DFT results

wurtzite AlN with Nd on 16.7% of the cation sites, stress-free, one quasi-random Al40Nd8N48 cell by DFT (PBEsol) → static relative permittivity ε_r normal to c at constant strain 10.70, static dielectric constant parallel to c at constant strain, ε_∥^S 12.77
Si(100)-2×1 fully covered by H–Si–Si–OH dimers with the same orientation along the row, inhibitor layer of butanethiol (bound by BuSH + OH* → C4H9S* + H2O), lateral cell area: 1.18 nm² by r2SCAN+rVV10 (remark: this method missed its lab check on layers' densities and losses; this layer may not form) → incremental reaction energy per molecule from 0 to 0.8 molecules per nm² -0.21 eV, incremental reaction energy per molecule from 0.8 to 1.7 molecules per nm² -0.22 eV, incremental reaction energy per molecule from 1.7 to 2.5 molecules per nm² -0.08 eV, incremental reaction energy per molecule from 2.5 to 3.4 molecules per nm² -0.10 eV
a-InGaO (In:Ga = 1:1), O atom (neighbours Ga at 1.86 Å (which has 4 O), Ga at 1.90 Å (4 O), Ga at 1.92 Å (4 O); 2.61 Å from the defect) at an O vacancy (charge 0; the missing O was bonded to 2 In and 1 Ga; nearest metals In at 1.6 Å, In at 1.8 Å, Ga at 2.2 Å, Ga at 3.6 Å and Ga at 3.7 Å) by r2SCAN meta-GGA (remark: not checked against measurements; a learned potential made the glass; with the core hole its sign may differ) → initial-state oxygen 1s core-electron binding energy minus its mean value in the film without defects 1.01 eV, initial-state contribution to the O 1s binding energy shift, referenced to the same atom with no defect present 0.55 eV
gas-phase dissociation 4-CF3C6H4NH2 → C6H6N (SMILES Nc1cc[c]cc1) + CF3, parent molecule: 4-(trifluoromethyl)aniline by ωB97M-V//ωB97X-D3(BJ) (remark: not checked against measurements) → bond cleavage energy at 0 K 4.95 eV
a-Si₃N₄ with an areal density of 4.3 per nm² for NH₂ and 4.3 per nm² for NH, reaction NH2* + nPrCOOH → C4H7O2* + NH3 (nPrCOOH = butanoic acid), lateral cell area 1.16 nm², under 10 Pa of gas by transition-state theory on optB88-vdW//r2SCAN+rVV10 (remark: r2SCAN+rVV10 missed its lab check on sticking probabilities; its edge-sharing tetrahedra may be unusually reactive; one patch of a glass that a learned potential made; the slab has a lower form) → log10 of the site-normalised net rate (s⁻¹) at 150 °C, parallel reactions not considered 1.4, log10 of the site-normalised net rate (s⁻¹) at 250 °C, parallel reactions not considered 1.1, log10 of the site-normalised net rate (s⁻¹) at 350 °C, parallel reactions not considered 0.8, log10 of the site-normalised net rate (s⁻¹) at 450 °C, parallel reactions not considered 0.6
atomic O adsorbed on bare GaSb(110), coverage 0.63 per nm² by RPBE-D3//r2SCAN+rVV10 (remark: the same calculation in r2SCAN+rVV10 missed its lab check) → adsorbate binding energy E_b (more negative = stronger binding) -4.47 eV, energy of adsorption from half an isolated O₂ molecule -1.57 eV
amorphous HfO₂ surface bearing 6.7 OH groups per nm², reaction O-H* + Hf(MeCp)2Me(OMe) → O-Hf(MeCp)2(OMe)* + CH4 (Hf(MeCp)2Me(OMe) = methoxo(methyl)bis(methylcyclopentadienyl)hafnium) at a full inhibitor layer of trimethoxy(propyl)silane (bound by Si(nPr)(OMe)3 + H* → SiC5H13O2* + CH4O; 2.5 per nm²), less one molecule per cell,, lateral cell area 1.19 nm², under 10 Pa of gas by transition-state theory on rev-vdW-DF2//r2SCAN+rVV10 (remark: not checked against measurements; a spectator ligand has slipped on or left its metal; one patch of a glass that a learned potential made; with estimated vibrations) → log10 of the site-normalised net rate (s⁻¹) at 150 °C, parallel reactions not considered -17.4, log10 of the site-normalised net rate (s⁻¹) at 250 °C, parallel reactions not considered -15.0, log10 of the site-normalised net rate (s⁻¹) at 350 °C, parallel reactions not considered -13.4
Sc/Ta co-doped tetragonal HfO₂ (P42/nmc) with 3.12% Sc and 3.12% Ta on the cation sites, fully relaxed, single Hf₃₀ScTaO₆₄ SQS by HSE06 hybrid DFT (remark: the same calculation in r2SCAN+rVV10 missed its lab check; the tetragonal cell is distorted, and is tetragonal only on average; the cell is held, and may deform if free; linear only in small fields; functionals disagree widely) → mean static k value at fixed strain 26.9, smallest principal static relative permittivity, strain-clamped 17.5, middle eigenvalue of the static dielectric tensor at fixed strain 23.5, highest principal static k value at fixed strain 39.7
gas-phase reaction B(NEtMe)3 + H2S → B(NEtMe)2(SH) + HNEtMe by PBE0-D3(BJ) → magnitude of the imaginary frequency at the transition state 128 cm^-1, d_TS(S-H), breaking bond 2.174 Å, d_TS(B-N), breaking bond 1.590 Å, N-H distance of the forming bond at the TS 1.052 Å, B-S distance of the forming bond at the TS 2.747 Å
an S vacancy near the interface of amorphous Al2O3 on monolayer MoS2, 1.5 Å into the monolayer MoS2 from interface 1, total charge 0, reaction: the S vacancy + H2 → 2 H on its cations by HISS (remark: one path at one site in one model; not checked against measurements) → energy of the reaction-path starting point relative to the neutral site and H₂ at infinite separation 0.16 eV, final-state energy relative to the isolated neutral site and gas-phase H₂ -0.36 eV
AlH₂ on Mo(110) by rev-vdW-DF2 (remark: some starts fell apart, so it may be short-lived) → total net Bader charge summed over the adsorbate atoms 0.06 e, adsorbate-induced work function change, one adsorbate per 1.12 nm² 0.16 eV, top harmonic vibrational frequency of the adsorbed species 1866 cm^-1
amorphous InGaZnO₄ cooled from the melt at 270 K/ps, O atom (bonded to 2 In and 1 Zn; 3.94 Å from the defect) at interstitial H (charge -1; as H on metal; nearest metals In at 1.8 Å, Zn at 2.1 Å, In at 2.8 Å, Ga at 3.1 Å and Zn at 3.3 Å) by LAK on r2SCAN geometries (remark: such values missed their lab check; a learned potential made the glass; usually not the lowest form at this charge; includes a lasting rearrangement of the glass) → electric quadrupole coupling constant C_Q of the O-17 nucleus 4.83 MHz
BaZn₅ (Cmcm, orthorhombic), r²SCAN geometry, cell setting with c < b < a by LAK + Boltzmann transport with a constant mean free path (remark: the same calculation in r2SCAN missed its lab check) → Hall carrier density at 295 K from the absolute value of the average Hall coefficient 1.74 ×10²² cm⁻³, Hall mobility at 295 K normalized to a 1 nm mean free path 1.84 cm²/Vs
an O vacancy near the interface of amorphous Al2O3 on amorphous InGa3Zn2O8, 4.0 Å into the amorphous InGa3Zn2O8 from interface 1, at a site bonded to 2 Ga + 1 In by HISS (remark: one site in one model; a metastable level in HSE06; the glass itself may hold the carrier; a nearby site is lower; a lower state of another sort isn't counted; not converged with the cell's size; a lower structure may be missing; the same calculation in HSE06 missed its lab check) → thermodynamic transition level ε(+2/+1) relative to the valence band maximum of amorphous InGa₃Zn₂O₈ 3.48 eV
a-SiO₂ surface, OH coverage 4.1 nm⁻², etch step (*O)2Si(OH)2 + HF(g) → (*O)SiF(OH)2 + *OH (HF breaking the Si-O back bond, with a neighbouring group of the surface as the proton's relay), initial Si site coordination: 4 O at 1.60/1.63/1.64/1.64 Å, A_cell = 1.45 nm² by ωB97M-V//r2SCAN+rVV10 with a CCSD(T) cluster correction (remark: not checked against measurements; one patch of a glass that a learned potential made; one site of one small amorphous model; the surface is metastable, as it has a lower form) → adsorption energy before reaction (negative if bound) -0.61 eV, reaction energy referenced to the separated reactants -0.52 eV
amorphous oxide with a metal composition of In:Ga:Zn = 10:1:1, In atom (bonded to 5 O; 2.72 Å from the defect) at interstitial H (charge -1; as a hydroxyl; nearest metals In at 2.6 Å, Ga at 2.7 Å, In at 2.7 Å, In at 2.7 Å and In at 2.8 Å) by HSE06 on r2SCAN geometries (remark: such values missed their lab check, which had only other elements; a learned potential made the glass; it may ionize in a larger cell; metals trap two of the electrons, and in HSE06 such forms are almost never as stable as charge +1) → ¹¹⁵In NMR quadrupolar coupling parameter C_Q -234 MHz
a 5-atom Pt cluster on monolayer MoS2, unreacted with the surface by r2SCAN+rVV10 (remark: this method missed its lab check) → energy of the heaped or upright form less the flat-lying form -1.24 eV
isolated system of one neutral carbon atom and one neutral technetium atom, spin-polarized (unrestricted), lowest state found by scalar-relativistic r2SCAN → ⟨S^2⟩ at 1 Å separation 0.76, ⟨S^2⟩ at 1.1 Å separation 0.95, ⟨S^2⟩ at 1.2 Å separation 1.15, ⟨S^2⟩ at 1.3 Å separation 3.77, ⟨S^2⟩ at 1.4 Å separation 3.78
surface-bound atomic oxygen on tungsten (110), 1.8 O/nm², most stable site by BEEF-vdW on rescaled rev-vdW-DF2 geometries (remark: the same calculation in rev-vdW-DF2 missed its lab check on pure metals) → reaction energy for H₂O(g) → O(ads) + H₂(g) (negative if exothermic) -1.79 eV
Al/Ir-terminated IrAl(110) with one Ir atom 2.3 Å below the surface replaced by As by BEEF-vdW on rescaled rev-vdW-DF2 geometries (remark: the same calculation in rev-vdW-DF2 missed its lab check on pure metals) → substitutional incorporation energy (As source: gaseous AsH₃ minus 3/2 H₂, Ir sink: crystalline Ir) 2.13 eV, seg. energy (ref. like site at depth 4.4 Å, negative favors this site) -0.76 eV
the gas-phase dissociative electron attachment e⁻ + NiCl2(OH2) → NiCl(OH2) + Cl⁻ by B2GP-PLYP-D3(BJ)//ωB97X-D3(BJ) (remark: not checked against measurements) → thermochemical reaction threshold ΔE(0 K) -0.66 eV
interface between SiO₂ and Si(110), Si dangling bond (backed by three Si, a centre of the Pb family) near the interface, 0.7 Å into the Si from interface 2, total charge 0, reaction: Si• + HF → Si-F + H by r2SCAN+rVV10 (remark: one path at one site in one model; the released atom ends up bonded, not free; an end point may not be fully relaxed; more than one step, with one saddle converged; not checked against measurements) → E_TS − E_FS 1.03 eV
tetragonal (P42/nmc) Hf0.5Zr0.5O2 with Bi on 18.8% of the cation sites and compensating vacancies on 4.69% of the O sites, stress-free, one quasi-random Hf13Zr13Bi6O61 cell by DFT-LDA (remark: the same calculation in r2SCAN+rVV10 missed its lab check; the tetragonal cell is distorted, and is tetragonal only on average) → energy above the polar orthorhombic phase (Pca2_1) -32.1 meV per formula unit
the gas-phase dissociative electron attachment e⁻ + SI → S⁻ + I by B2GP-PLYP-D3(BJ)//ωB97X-D3(BJ) (remark: not checked against measurements) → thermochemical reaction threshold ΔE(0 K) 0.10 eV